First-principles data

According to HSE06 on r²SCAN geometries, an O atom (bonded to 1 In, 1 Ga and 1 Zn; 1.85 Å from the defect) at interstitial H (charge -1; as a hydroxyl; nearest metals Ga at 2.4 Å, Ga at 2.8 Å, Zn at 2.8 Å, In at 2.9 Å and In at 3.1 Å) in amorphous In-Ga-Zn oxide (In:Ga:Zn = 2:3:1) (remark: such values missed their lab check; a learned potential made the glass; it may ionize in a larger cell; metals trap two of the electrons, and in HSE06 such forms are almost never as stable as charge +1; includes a lasting rearrangement of the glass) has a C_Q (e²qQ/h) of ¹⁷O of 3.26 MHz.
According to HSE06 on r²SCAN geometries, an O atom (bonded to 4 Zn; 2.71 Å from the defect) at an O vacancy with one H 2.4 Å away (charge -1; as H on metal; the missing O was bonded to 4 Zn; the metals nearest to the vacant site are Zn at 1.6 Å, Zn at 1.6 Å, Zn at 1.8 Å, Zn at 2.3 Å and Zn at 3.2 Å) in amorphous oxide of Ga and Zn in the atomic ratio 1:5 (remark: such values missed their lab check; a learned potential made the glass; the structure isn't a minimum in HSE06; it may ionize in a larger cell; metals trap two of the electrons, and in HSE06 such forms are almost never as stable as charge +1) has a C_Q (e²qQ/h) of ¹⁷O of 3.48 MHz.
According to r2SCAN, an O atom (bonded to 4 Zn; 2.93 Å from the defect) at interstitial H (charge -1; as H on metal; nearest metals Zn at 1.7 Å, Zn at 1.8 Å, Zn at 2.7 Å, Zn at 3.0 Å and Zn at 3.3 Å) in amorphous Ga-Zn oxide (Ga:Zn = 1:2) (remark: such values missed their lab check; a learned potential made the glass; usually not the lowest form at this charge; includes a lasting rearrangement of the glass) has a C_Q (e²qQ/h) of ¹⁷O of 1.87 MHz and an asymmetry parameter of the nuclear quadrupole interaction of 0.47.
At the r2SCAN level, an O atom (bonded to 3 Ga; 3.23 Å from the defect) at interstitial H (charge +1; as a hydroxyl; nearest metals Ga at 2.3 Å, Ga at 2.6 Å, In at 2.7 Å, Zn at 3.0 Å and Ga at 3.2 Å) in amorphous oxide with a metal composition of In:Ga:Zn = 1:4:1 (remark: such values missed their lab check; a learned potential made the glass) shows a C_Q (e²qQ/h) of ¹⁷O of 7.17 MHz and an asymmetry parameter of the nuclear quadrupole interaction of 0.09.
According to HSE06 on r²SCAN geometries, an O atom (of a hydroxyl; neighbours Zn at 2.07 Å (which has 4 O), In at 2.14 Å (5 O); H at 0.994 Å; 0.99 Å from the defect) at interstitial H (charge -1; as a hydroxyl; nearest metals Zn at 2.5 Å, In at 2.6 Å, In at 2.9 Å, In at 2.9 Å and In at 3.0 Å) in amorphous In-Zn oxide (In:Zn = 5:1) (remark: such values missed their lab check; a learned potential made the glass; it may ionize in a larger cell; metals trap two of the electrons, and in HSE06 such forms are almost never as stable as charge +1) has a C_Q (e²qQ/h) of ¹⁷O of 6.20 MHz and an asymmetry parameter of the nuclear quadrupole interaction of 0.69.
At the HSE06 on r²SCAN geometries level, an O atom (bonded to 2 In, 1 Ga and 1 Zn; 3.23 Å from the defect) at an O vacancy holding one H (charge -1; as H on metal; the missing O was bonded to 1 Ga and 3 Zn; nearest metals Zn at 1.6 Å, Zn at 1.8 Å, Ga at 1.9 Å, Zn at 2.0 Å and In at 3.4 Å) in non-crystalline InGaZnO4 (remark: such values missed their lab check; a learned potential made the glass; metals trap two of the electrons, and in HSE06 such forms are almost never as stable as charge +1) shows a C_Q (e²qQ/h) of ¹⁷O of -1.34 MHz.
According to LAK on r²SCAN geometries, an O atom (bonded to 2 In and 2 Ga; to 1 In and 2 Ga without the defect; 2.58 Å from the defect) at an O vacancy holding one H (charge +1; as H on metal; the missing O was bonded to 1 In and 3 Ga; nearest metals Ga at 1.9 Å, Ga at 1.9 Å, Ga at 2.2 Å, In at 2.3 Å and Ga at 3.4 Å) in amorphous oxide of In and Ga in the atomic ratio 1:2 (remark: such values missed their lab check; a learned potential made the glass) has a C_Q (e²qQ/h) of ¹⁷O of -1.12 MHz.
At the LAK on r²SCAN geometries level, an O atom (bonded to 3 In and 1 Zn; to 3 In without the defect; 3.10 Å from the defect) at an O vacancy holding one H (charge -1; as H on metal; the missing O was bonded to 4 In; nearest metals In at 2.1 Å, In at 2.1 Å, In at 2.5 Å, In at 2.6 Å and In at 2.8 Å) in amorphous In-Ga-Zn oxide (In:Ga:Zn = 3:1:1) (remark: such values missed their lab check; a learned potential made the glass; it may ionize in a larger cell; metals trap two of the electrons, and in HSE06 such forms are almost never as stable as charge +1) shows a C_Q (e²qQ/h) of ¹⁷O of 4.14 MHz.